Calculated properties

tetragonal ZnLaPO (No. 129) was studied in DFT (r2SCAN), where its mean Bader basin volume (La) equals 19.6 Å³, its mean Bader basin volume (Zn) equals 13.4 Å³, its mean Bader basin volume (P) equals 26.4 Å³ and its mean Bader basin volume (O) equals 13.1 Å³. Within r2SCAN+rVV10, monoclinic BaGeTe2 (No. 15) is found to have a mean Bader basin volume (Ba) of 29.6 Å³, a mean Bader basin volume (Ge) of 25.9 Å³ and a mean Bader basin volume (Te) of 48.3 Å³. orthorhombic AuCuSb2 (No. 38) was studied in DFT (r2SCAN), where its mean Bader basin volume (Cu) equals 15.0 Å³, its mean Bader basin volume (Au) equals 24.3 Å³ and its mean Bader basin volume (Sb) equals 26.9 Å³. Within DFT (r2SCAN), hexagonal SnZr6O2F22 (No. 186) is found to have a mean Bader basin volume (Zr) of 9.2 Å³, a mean Bader basin volume (Sn) of 21.1 Å³, a mean Bader basin volume (O) of 13.1 Å³ and a mean Bader basin volume (F) of 12.0 Å³.